First-principles data

Calculations on the band of the O-H stretch of weakly hydrogen-bonded OH bonded to Si (the lower in wavenumber of 2 such; one mode per cell) at the reacting site before the step O-H* + O-MoCl4* → (O)2MoCl3* + HCl (earlier: MoCl5 binds at O-H and loses Cl as HCl) on amorphous SiO2 surface with 4.1 OH groups per nm² (1.5 nm² per periodic cell) with r2SCAN+rVV10 (remark: such values missed their lab check in r2SCAN+rVV10; one small patch, and a learned potential made the glass) yield a harmonic wavenumber of 3585 cm-1 and a harmonic wavenumber with D in place of H of 2611 cm-1.